LiAuCaGe₂ [No. 119] / r2SCAN / mass per unit volume: 6.699 g/cc / avg. NN distance rNN: 2.643 Å / a-axis length: 4.203 Å / cell length c: 10.93 Å / mean Li-site bond distance (CN = 4): 2.599 Å
PbMgCs₂Se₂S₂ [No. 5] / HSE06 / mass per unit volume: 4.535 g/cc / avg. NN distance rNN: 2.795 Å / a-axis length: 11.16 Å / length of lattice vector b: 8.632 Å / cell length c: 7.052 Å / lattice parameter β (conventional cell): 129.1 deg
V5Pd [Cmmm] / r2SCAN / mass per unit volume: 7.440 g/cc / avg. NN distance rNN: 2.499 Å / a-axis length: 4.373 Å / length of lattice vector b: 12.27 Å / cell length c: 3.003 Å / mean Pd-site bond distance (CN = 14): 2.791 Å
In₃ScBN₅ [No. 160] / HSE06 / mass per unit volume: 5.786 g/cc / avg. NN distance rNN: 1.960 Å / a-axis length: 3.387 Å / cell length c: 40.76 Å / mean B-site bond distance (CN = 4): 1.883 Å
Zn₃CdS₄ [No. 115] / r2SCAN / mass per unit volume: 4.337 g/cc / avg. NN distance rNN: 2.365 Å / a-axis length: 3.878 Å / cell length c: 11.12 Å / mean S-site bond distance (CN = 4): 2.388 Å
ZnAl₃Sr₂ [No. 166] / r2SCAN / mass per unit volume: 3.848 g/cc / avg. NN distance rNN: 3.067 Å / a-axis length: 5.823 Å / cell length c: 14.18 Å / mean Zn-site bond distance (CN = 6): 2.900 Å
Bi₂Lu₅LaO₆ [No. 8] / r2SCAN / mass per unit volume: 9.854 g/cc / avg. NN distance rNN: 2.340 Å / a-axis length: 12.78 Å / length of lattice vector b: 3.845 Å / cell length c: 11.55 Å / lattice parameter β (conventional cell): 115.0 deg
Ga₂CdTe₄ [No. 166] / r²SCAN+D3(BJ) / mass per unit volume: 5.748 g/cc / avg. NN distance rNN: 2.641 Å / a-axis length: 4.257 Å / cell length c: 42.10 Å / mean Cd-site bond distance (CN = 6): 2.928 Å; vs lab value: Ga2CdTe4 (thiogallate type, I-4): density = 5.771 g/cm³ (X-ray density)
ScAgZrS4 [Imma] / r2SCAN / mass per unit volume: 3.997 g/cc / avg. NN distance rNN: 2.523 Å / a-axis length: 7.588 Å / length of lattice vector b: 7.593 Å / cell length c: 10.74 Å / mean Zr-site bond distance (CN = 6): 2.577 Å
WMo₃O₁₂ [No. 75] / HSE06 / mass per unit volume: 4.970 g/cc / avg. NN distance rNN: 1.783 Å / a-axis length: 5.167 Å / cell length c: 8.306 Å / W–neighbour distance averaged over the 5 closest atoms: 1.851 Å / Mo–neighbour distance averaged over the 5 closest atoms: 1.840 Å
PtPdFr₂O₄ [No. 38] / r2SCAN / mass per unit volume: 6.563 g/cc / avg. NN distance rNN: 2.236 Å / a-axis length: 5.996 Å / length of lattice vector b: 5.493 Å / cell length c: 12.47 Å / Pt–neighbour distance averaged over the 4 closest atoms: 1.960 Å
Al₂In₃N₅ [No. 44] / r2SCAN / mass per unit volume: 5.852 g/cc / avg. NN distance rNN: 1.974 Å / a-axis length: 3.329 Å / length of lattice vector b: 16.75 Å / cell length c: 4.768 Å / In–neighbour distance averaged over the 4 closest atoms: 2.153 Å
Ta2Ti4C3N3 [P3m1] / r2SCAN / mass per unit volume: 8.560 g/cc / avg. NN distance rNN: 2.151 Å / a-axis length: 3.009 Å / cell length c: 15.62 Å / mean Ti-site bond distance (CN = 6): 2.162 Å
CuPdBa₂ [No. 38] / PBEsol / mass per unit volume: 6.233 g/cc / avg. NN distance rNN: 2.916 Å / a-axis length: 4.551 Å / length of lattice vector b: 4.436 Å / cell length c: 11.73 Å / mean Pd-site bond distance (CN = 2): 2.640 Å
IrNiMg₂ [No. 225] / r2SCAN / mass per unit volume: 8.758 g/cc / avg. NN distance rNN: 2.642 Å / a-axis length: 6.102 Å / mean Ir-site bond distance (CN = 8): 2.642 Å
Ba6PtAg [Amm2] / r2SCAN / mass per unit volume: 4.891 g/cc / avg. NN distance rNN: 3.303 Å / a-axis length: 11.46 Å / length of lattice vector b: 4.435 Å / cell length c: 15.06 Å / mean first-shell distance ⟨R⟩ for the Ba site: 3.418 Å
Ag₂NaCsSe₂ [No. 164] / HSE06 / mass per unit volume: 5.394 g/cc / avg. NN distance rNN: 2.908 Å / a-axis length: 4.577 Å / cell length c: 8.984 Å / mean Cs-site bond distance (CN = 12): 3.815 Å
SrSnN2 [I-42d] / r2SCAN / mass per unit volume: 5.724 g/cc / avg. NN distance rNN: 2.202 Å / a-axis length: 5.927 Å / cell length c: 7.742 Å / Sr–neighbour distance averaged over the 4 closest atoms: 2.580 Å
InSc₂LuN₄ [No. 123] / r2SCAN / mass per unit volume: 7.341 g/cc / avg. NN distance rNN: 2.309 Å / a-axis length: 4.620 Å / cell length c: 4.618 Å / mean Lu-site bond distance (CN = 6): 2.310 Å
rock-salt GaAs [Fm-3m] / PBEsol / mass per unit volume: 6.431 g/cc / avg. NN distance rNN: 2.653 Å / a-axis length: 5.306 Å / minimum distance from Ga to any other atom: 2.653 Å; vs lab value: GaAs (zincblende, F-43m): density = 5.3 g/cm³ (300 K)
Cu₂Ca [No. 74] / PBEsol / mass per unit volume: 5.220 g/cc / avg. NN distance rNN: 2.631 Å / a-axis length: 4.267 Å / length of lattice vector b: 6.894 Å / cell length c: 7.230 Å / mean Cu-site bond distance (CN = 10): 2.827 Å
CrRb₂F₄ [No. 139] / r2SCAN / mass per unit volume: 4.022 g/cc / avg. NN distance rNN: 2.264 Å / a-axis length: 4.291 Å / cell length c: 13.41 Å / mean first-shell distance ⟨R⟩ for the F site: 2.094 Å
full-Heusler SnCo₂Mn, +3% [110] uniaxial strain / r2SCAN / mass per unit volume: 9.047 g/cc / avg. NN distance rNN: 2.563 Å / minimum first-shell distance around Co: 2.560 Å / first-shell Co bond distance (max.): 2.622 Å / mean transverse normal strain: -0.715 %
MoZrTi₂N₄ [No. 187] / r2SCAN / mass per unit volume: 6.736 g/cc / avg. NN distance rNN: 2.164 Å / a-axis length: 2.962 Å / cell length c: 10.99 Å / mean Zr-site bond distance (CN = 6): 2.302 Å
AuBaGe₃ [No. 107] / r2SCAN / mass per unit volume: 8.069 g/cc / avg. NN distance rNN: 2.794 Å / a-axis length: 4.689 Å / cell length c: 10.34 Å / mean Au-site bond distance (CN = 5): 2.628 Å
Al₃InP₄ [No. 139] / r2SCAN / mass per unit volume: 3.830 g/cc / avg. NN distance rNN: 2.532 Å / a-axis length: 5.176 Å / cell length c: 10.35 Å / mean P-site bond distance (CN = 6): 2.589 Å
MgCd₂SeTe₂ [No. 5] / r2SCAN / mass per unit volume: 5.791 g/cc / avg. NN distance rNN: 2.765 Å / a-axis length: 7.538 Å / length of lattice vector b: 4.318 Å / cell length c: 10.30 Å / lattice parameter β (conventional cell): 94.22 deg
Al₂Au₃Sc [No. 123] / r2SCAN / mass per unit volume: 11.17 g/cc / avg. NN distance rNN: 2.772 Å / a-axis length: 3.217 Å / cell length c: 9.913 Å / mean Au-site bond distance (CN = 14): 2.999 Å
PbIn₂I₃Cl₃ [No. 1] / PBEsol / mass per unit volume: 4.920 g/cc / avg. NN distance rNN: 2.753 Å / a-axis length: 7.125 Å / length of lattice vector b: 7.402 Å / cell length c: 7.695 Å / average nearest-neighbor distance for iodine atoms: 2.896 Å
AgZr₄Mg [No. 123] / r2SCAN / mass per unit volume: 6.160 g/cc / avg. NN distance rNN: 3.085 Å / a-axis length: 3.144 Å / cell length c: 13.56 Å / mean Ag-site bond distance (CN = 12): 3.073 Å
Ti4AlAg3 [I4/mmm] / r2SCAN / mass per unit volume: 6.771 g/cc / avg. NN distance rNN: 2.814 Å / a-axis length: 5.628 Å / cell length c: 8.395 Å / Al–neighbour distance averaged over the 12 closest atoms: 2.866 Å / Ag–neighbour distance averaged over the 12 closest atoms: 2.866 Å
Ag₂YLaSr₂Se₆ [No. 8] / PBEsol / mass per unit volume: 5.814 g/cc / avg. NN distance rNN: 2.809 Å / a-axis length: 18.23 Å / length of lattice vector b: 4.141 Å / cell length c: 8.504 Å / lattice parameter β (conventional cell): 103.6 deg